formula & symmetry & system & functional & remark & result \\
\hline
gaseous MoS3⁻ & - & doublet, anion of: molybdenum trisulfide & ωB97X-D3(BJ) & - & Mo-S distance (center to ligand) 2.135 Å; S-Mo-S angle 120 degrees \\
low-density non-crystalline InGaZnO$_4$ (mass density 5.53 g/cm³) & - & metal with the most spin at interstitial H (charge 0; with a neutral H atom or a hole on O) & LAK on r²SCAN geometries & a learned potential made the glass; the isotropic part lacks core polarization; such forms are almost never the stable ones; most sites ionize in HSE06 & isotropic ⁶⁷Zn hyperfine coupling (mean over 9 sites where that is Zn) -48.0 MHz; isotropic ⁶⁷Zn hyperfine coupling (lowest of 9 sites where that is Zn) -73.0 MHz; isotropic ⁶⁷Zn hyperfine coupling (highest of 9 sites where that is Zn) -7.0 MHz; scatter (1σ) of the isotropic ⁶⁷Zn hyperfine coupling (over 9 sites where that is Zn) 20 MHz \\
gaseous IrHF3 & - & name: trifluorohydridoiridium & B2GP-PLYP-D3(BJ)//ωB97X-D3(BJ) & - & electronic energy of the quartet relative to the doublet 0.24 eV \\
wurtzite Al0.75Sc0.25N with Ca on 18.8% of the cation sites and compensating vacancies on 6.25% of the N sites & - & stress-free, one quasi-random Al27Sc12Ca9N45 cell & HSE06 & the same calculation in r2SCAN+rVV10 missed its lab check & electromechanical coupling kt² 22.6 % \\
Cu & Fm-3m & under a constant hydrostatic tension of 2 GPa, in tension along [100], other stresses relaxed, stress and strain counted from the hydrostatic state & r2SCAN & past the first instability in r2SCAN & volume change (at 25.6% tensile strain) 12.2 %; volume change (at 26.2% tensile strain) 12.6 %; volume change (at 27.5% tensile strain) 13.5 %; volume change (at 30% tensile strain) 15.4 %; volume change (at 32.5% tensile strain) 17.1 %; volume change (at 35% tensile strain) 19.1 % \\
gas-phase dissociation MoO2Me⁻ → Mo(O)Me⁻ + O & - & - & ωB97M-V//ωB97X-D3(BJ) & not checked against measurements; a ground state's spin is unsure & dissociation energy at 0 K 7.27 eV \\
α-cristobalite SiO$_2$(101) with single silanols (one OH per surface Si) at 4.9 per nm² & - & reaction O-SiH3* + H2O2 → O-SiH2(OOH)* + H2 (co-reactant's ligand exchange; following O-H* + SiH3(NiPr2) → O-SiH3* + HNiPr2; the grafted Si is bonded to one O of the surface), 1.63 nm² slab cell & r²SCAN+rVV10 & - & length of the new Si-O bond in the product 1.67 Å \\
P substituting for one Ti atom at a depth of 4.2 Å in Al-terminated γ-TiAl(110) & - & Miller indices in the 4-atom cell setting & rev-vdW-DF2 & - & height of P above the clean surface's top atoms -4.20 Å; displacement of P from the lattice site 0.05 Å; distance from P to the nearest Ti 2.49 Å; distance from P to the nearest Al 2.86 Å; Bader charge of P -1.54 e; largest displacement of a host atom 0.38 Å \\
alpha-AlF$_3$(11$\bar{2}$0) & - & reaction Al* + 3 F* + 3 CH4(g) → Al vacancy + Al(CH3)3(g) + 3 HF(g) at a top Al atom (originally bonded to 5 F), lateral cell area of 1.39 nm² & ωB97M-V//r²SCAN+rVV10 & r2SCAN+rVV10 missed its lab check on which materials etch & overall reaction energy per atom removed 9.84 eV \\
AbC AcB-stacked antiparallel bilayer PtSe$_2$ & - & layers pressed together at 2 GPa, registry given from bottom to top, anions as capital letters & HSE06 on r²SCAN+rVV10 geometries & not checked against measurements & theoretical band gap 1.01 eV \\
a-InGaZnO (In:Ga:Zn = 3:2:1) & - & O atom (bonded to 2 In, 1 Ga and 1 Zn; 3.03 Å from the defect) at interstitial H (charge -1; as H on metal; nearest metals In at 1.9 Å, In at 2.0 Å, Ga at 2.8 Å, Ga at 3.0 Å and In at 3.5 Å) & r2SCAN & such values missed their lab check; a learned potential made the glass; the structure isn't a minimum in HSE06; usually not the lowest form at this charge & quadrupole coupling C_Q of ¹⁷O -3.95 MHz; field-gradient asymmetry η 0.25 \\
the gas-phase reaction Zr(NMe2)3(OiPr) → Zr(NMe2)3 + OiPr & - & - & CCSD(T)//PBE0-D3(BJ) & not checked against measurements & bond dissociation enthalpy at 298 K 496.7 kJ/mol \\
elementary step SiBrCl$_3$* + * → SiCl$_3$* + Br* on TaSi$_2$(10$\bar{1}$2) with Si termination & - & - & RPBE//rev-vdW-DF2 & the reactant is unbound in this method, so this means little & activation barrier from the adsorbed reactant 0.65 eV \\
an isolated pair of neutral Li and Zn atoms & - & lowest electronic state found, relative to the separate atoms & scalar-relativistic CCSD(T) & not checked against measurements & interaction energy (1.3 Å apart) 7.191 eV; interaction energy (1.4 Å apart) 5.346 eV; interaction energy (1.5 Å apart) 3.993 eV; interaction energy (1.6 Å apart) 2.991 eV; interaction energy (1.8 Å apart) 1.719 eV; interaction energy (2 Å apart) 0.867 eV \\
free-standing defect-free H-phase MoS$_2$ monolayer with one Ir adatom, at 6% biaxial tensile strain & - & - & r²SCAN+rVV10 & this method missed its lab check & binding energy (at its deepest site, against the free atom, positive if bound) 5.11 eV; energy relative to the free atom (at the transition state for passing through) -3.61 eV; energy relative to bulk Ir (at its deepest site) 2.48 eV; energy relative to bulk Ir (at the transition state for passing through) 3.97 eV \\
monoclinic P21/c HfO$_2$ with 6.25% cation-site Cd doping and 3.12% of O sites vacant for charge compensation & - & unstressed, disorder represented by a single Hf$_{30}$Cd$_2$O$_{62}$ quasirandom cell & HSE06 on r²SCAN+rVV10 geometries & not checked against measurements & energy relative to the polar Pca21 phase -60.0 meV per formula unit \\
gas-phase dissociative electron attachment e⁻ + Ti(NMe2)(OH) → Ti(NMe2)⁻ + OH & - & - & CCSD(T)//ωB97X-D3(BJ) & not checked against measurements & thermochemical threshold energy at 0 K 4.58 eV \\
a-InGaZnO (In:Ga:Zn = 2:1:1) & - & O atom (neighbours Ga at 1.88 Å (which has 5 O), Zn at 2.06 Å (4 O), Zn at 2.07 Å (4 O), In at 2.21 Å (6 O); H at 2.21 Å; 2.21 Å from the defect) at interstitial H (charge 0; as H on metal; nearest metals Zn at 1.8 Å, Zn at 1.9 Å, In at 2.0 Å, Zn at 2.4 Å and Ga at 3.2 Å) & r2SCAN & a learned potential made the glass; this form is never the stable one in HSE06 & net s spin on the atom (in its PAW sphere) 0.006 electrons; net p spin on the atom (in its PAW sphere) 0.093 electrons \\
surface step AlH$_2$(N(CH$_3$)$_3$)* → AlH(N(CH$_3$)$_3$)* + H* on the Al-terminated RuAl(100) surface & - & - & RPBE//rev-vdW-DF2 & - & activation barrier from the adsorbed reactant 0.88 eV \\
substrate-free Hf$_{0.5}$Zr$_{0.5}$O$_2$ film 10 cation layers thick, cut parallel to the (110) plane of the monoclinic P21/c crystal & - & Hf planes alternating with Zr planes, no capping or adsorbates & one-shot HSE06 on r²SCAN+rVV10 orbitals and geometries & not checked against measurements; the k-mesh can miss a band edge & electron affinity (from the bulk band edge, face with the higher vacuum level) 1.41 eV; electron affinity (from the bulk band edge, face with the lower vacuum level) 1.34 eV \\
gas-phase reaction TiCp2Cl2 → TiCp2Cl + Cl & - & - & a collision-limit estimate on PBE0-D3(BJ) & not checked against measurements & log10 of an upper bound on the high-pressure rate constant in s⁻¹ (200 °C) -15.4; log10 of an upper bound on the high-pressure rate constant in s⁻¹ (300 °C) -9.7; log10 of an upper bound on the high-pressure rate constant in s⁻¹ (400 °C) -5.7 \\
H$_3$PO$_4$ attack on a Si(OSiH$_3$)(OH)$_2$-OH cluster representing SiO$_2$ with Si–O bond rupture in aqueous medium & - & associative attack at 1 molar etchant, with 3 more water molecules included explicitly & LC-ωPBE-D3(BJ)/SMD//B3LYP-D4 & this method missed its lab check & Gibbs energy of the reactant complex relative to the separated reactants (25 °C) 19.0 kJ/mol; Gibbs energy of the first transition state relative to the separated reactants (Si-O forms and H transfer, 25 °C) 48.9 kJ/mol; Gibbs energy of the intermediate relative to the separated reactants (adduct, 25 °C) 49.2 kJ/mol; Gibbs energy of the second transition state relative to the separated reactants (Si-O breaks, 25 °C) 54.8 kJ/mol; Gibbs energy of the product complex relative to the separated reactants (25 °C) 7.1 kJ/mol \\
monoclinic HfO2 & P21/c & Cr on Hf's site, net spin 3 μB at charge -1 and 4 μB at charge -2 & DD-r²SCAN & one vibration describes it poorly; from an extrapolated curve; such barriers missed their lab check, and real ones can be far lower & classical capture barrier from the configuration-coordinate curves (electron capture at charge -1) 0.01 eV \\
reaction [Cr(H$_2$O)$_6$]³⁺ + C$_6$H$_5$N$_3$ ⇌ [Cr(C$_6$H$_5$N$_3$)(H$_2$O)$_5$]³⁺ + H$_2$O in aqueous solution & - & ligand, in any protonation state: benzotriazole & ωB97M-V/SMD//B3LYP-D4 with 12 explicit outer waters & this method missed its lab check; the method's mean absolute error on like measurements is 1.8 log units & log10 of the binding constant at 25 °C 1.0; standard Gibbs energy of reaction at 25 °C -5.8 kJ/mol \\
amorphous Al2O3 with 7.2 OH per nm² & - & reaction OH* + tBuCOOH → O2CtBu* + H2O (tBuCOOH = pivalic acid), 1.11 nm² cell & rev-vdW-DF2//r²SCAN+rVV10 & r2SCAN+rVV10 missed its lab check on barriers; one patch of a glass that a learned potential made; the slab has a lower form & transition-state energy (relative to the separated reactants) -1.03 eV \\
AlEt3 adsorbed on bare Ru(0001) & - & molecularly adsorbed at 0.99 per nm² & vdW-DF2 & the same calculation in r2SCAN+rVV10 missed its lab check; partly dissociated, with a bond stretched by over 18%; counts from the monomer, though the vapour can be largely dimers & adsorption energy (negative if bound) -1.12 eV \\
diamond cubic Si & Fd-3m & Ge on Si's site next to interstitial Fe, charge +1, spin 3/2, about Cs symmetry, nucleus: Si with 4 Si at 2.33 to 2.35 Å, 4.8 Å from the atom with the most spin & DD-PBE0 on HSE06 geometries & - & net spin on the atom (in its Voronoi cell) 0.029 electrons \\
F substituting for one Al atom at a depth of 2.1 Å in Al/Co-terminated CoAl(110) & - & relaxed F position: off-site & RPBE on rescaled rev-vdW-DF2 geometries & the same calculation in rev-vdW-DF2 missed its lab check on pure metals; magnetic, but relaxed without spin & substitution energy (F taken from gaseous HF minus ½ H2, Al returned to solid Al) 5.10 eV; segregation energy (from the like site 4.1 Å deep, negative if this site is favored) -0.42 eV \\
Zr$_4$Al$_3$ & P6/mmm & point defect V$_\text{Zr}$, Zr 2e site & LAK + defect scattering theory & not checked against measurements & residual resistivity in the dilute limit (averaged over directions) 41.7 μΩ cm per at.% \\
an adlayer of atomic Ru on Ru/Si-terminated CsCl-type RuSi(110) & - & 0.97 nm² cell & r²SCAN+rVV10//rev-vdW-DF2 & not checked against measurements; lies above a mixture of thinner and denser layers in rev-vdW-DF2; the program warned about an electronic state & mean formation energy per adsorbate (14.4 per nm², against Ru(s)) 0.84 eV \\
Ni & - & point defect Ta$_\text{Ni}$ & RPBE & this method missed its lab check & change in formation energy at a hydrostatic volume change of -1.5% 111 meV; change in formation energy at a hydrostatic volume change of +1.5% -104 meV; change in formation energy at -2% biaxial strain in the (111) plane 222 meV; change in formation energy at +2% biaxial strain in the (111) plane -187 meV; change in formation energy at -1% strain under uniaxial stress along [100] 20 meV; change in formation energy at +1% strain under uniaxial stress along [100] -21 meV \\
a-InGaZnO (In:Ga:Zn = 1:3:6) & - & O atom (neighbours Ga at 1.85 Å (which has 4 O), Zn at 2.00 Å (4 O), Zn at 2.03 Å (3 O), In at 2.32 Å (5 O); 2.37 Å from the defect) at an O vacancy holding one H (charge -1; as H on metal; the missing O was bonded to 2 Ga and 2 Zn; nearest metals Ga at 1.8 Å, Ga at 2.2 Å, Zn at 2.4 Å, Zn at 2.6 Å and Zn at 2.9 Å) & r2SCAN & such values missed their lab check; a learned potential made the glass; metals trap two of the electrons, and in HSE06 such forms are almost never as stable as charge +1 & quadrupole coupling C_Q of ¹⁷O -3.53 MHz; field-gradient asymmetry η 0.46 \\